Simulation summary

- a shorted capacitor of wurtzite Al0.67Sc0.33N (0001) between Pt(111) electrodes, 8 cation planes thick, ordered alloy with zigzag chains of the rarer cation, fcc Pt strained to fit the film, single domain, with In in place of all the outermost cations at its top interface, polarized away from the top interface, planes counted from the interface that the polarization points away from: r²SCAN+rVV10 (remark: not checked against measurements; an interface reacted) cation–anion polar displacement along the film normal in cation plane 7 0.49 Å, cation–anion polar displacement along the film normal in cation plane 8 0.54 Å
- shorted capacitor of tetragonal (P4mm) PbTiO3 (001) between Ru(0001) electrodes, 11 cation planes thick, ending in TiO2, hcp Ru strained to fit the film, abrupt single-domain model, planes counted from the interface that the polarization points away from: r²SCAN+rVV10 (remark: not checked against measurements) cation–anion polar displacement along the film normal in cation plane 7 0.33 Å, cation–anion polar displacement along the film normal in cation plane 8 0.45 Å, cation–anion polar displacement along the film normal in cation plane 9 0.33 Å, cation–anion polar displacement along the film normal in cation plane 10 0.42 Å, cation–anion polar displacement along the film normal in cation plane 11 0.28 Å
- zero-bias junction of w-Ga0.67Sc0.33N(0001) with Ta-terminated TaC(111) on both sides, t = 8 cation layers, ordered zigzag chains of minority cations, TaC (B1) strained to film, monodomain, abrupt interfaces, layers numbered along +P: r²SCAN+rVV10 (remark: not checked against measurements) cation–anion polar displacement along the film normal in cation plane 7 0.56 Å, cation–anion polar displacement along the film normal in cation plane 8 0.53 Å
- wurtzite Al0.67Sc0.33N(0001) capacitor with short-circuited Mo(110) electrodes, 8 cation planes thick, ordered alloy with zigzag chains of the rarer cation, bcc Mo strained to fit the film, abrupt single-domain model, with 1/3 N added for each outermost cation at its top interface, polarized toward the top interface, planes counted from the interface that the polarization points away from: r²SCAN+rVV10 (remark: not checked against measurements) cation–anion polar displacement along the film normal in cation plane 7 0.51 Å, cation–anion polar displacement along the film normal in cation plane 8 0.56 Å